InSbO<sub>4</sub> (indium antimonate) [P2/c]; r2SCAN; mean electron effective mass 0.23 electron masses